Simulation summary

formula  space group  case  theory  remark  result
Ca2LaGeN  P4/mmm  (101) facet  r2SCAN+rVV10  -  surface energy 1.1 J/m2
MgSc2S4  Fd-3m  -  r2SCAN+rVV10  -  heat of formation -2.1 eV atom⁻¹
Hf3Si2  P4/mbm  -  RPBE  -  adsorption energy of atomic hydrogen at the GGA-RPBE level -1.07 eV
Ni12Pt2Si7  P-6  neutral missing platinum atom, Pt-rich  PBEsol  -  ΔE_f 0.9 eV
Nb3Ge2  P4/mbm  -  PBEsol  -  rigidity modulus 98 GPa; E-modulus 250 GPa
B2 ZrRu  Pm-3m  (210) surface  r2SCAN  -  work function Φ 3.7 eV
Ba5Ti2N6  P-1  -  r2SCAN  -  heat of formation -1.2 eV atom⁻¹
SrPtTeO6  P312  -  r2SCAN  -  B_0 108 GPa
NaNiAsO4  R-3  -  PBEsol  -  B_0 77 GPa
NbAuAl2  P4/mmm  (212) facet  r2SCAN  -  surface energy 1.9 J/m2
AsTeSe  C2/m  -  rev-vdW-DF2  -  density ρ 5.56 g/cm3; E_hull (compound itself excluded from the hull) 48 meV per atom
Mg2InTaO6  R3  -  r2SCAN  -  B_0 159 GPa
La2Zn3Ga5  P-4m2  (112) facet  r2SCAN  -  work function Φ 4.0 eV
NbPdSi  Pnma  (210) facet  r2SCAN  -  work function Φ 4.7 eV
Ti3Si  P42/n  (310) facet  r2SCAN  -  work function Φ 3.6 eV
PrPO4  P21/c  (010) surface  r2SCAN+rVV10  4f levels left out  semilocal EA 1.13 eV; IE (semilocal DFT) 7.46 eV